DFT results

When MoO$_{2}$Br$_{2}$ adsorbed on B-precovered Mo(321) with 16.2 B atoms per nm² (1.11 nm² cell) is calculated with rev-vdW-DF2 (remark: it may split as it lands; the search may have missed a lower arrangement of the layer), the shortest adsorbate-to-substrate Mo–B bond distance is 2.26 angstrom, the d$_{min}$(Mo_ads-Mo_surf) is 2.84 angstrom, the shortest adsorbate-to-substrate Br–Mo bond distance is 2.52 angstrom, the shortest adsorbate-to-substrate O–B bond distance is 1.38 angstrom, the shortest adsorbate-to-substrate O–Mo bond distance is 2.07 angstrom and the longest Mo-Br bond length in the adsorbate is 2.63 angstrom.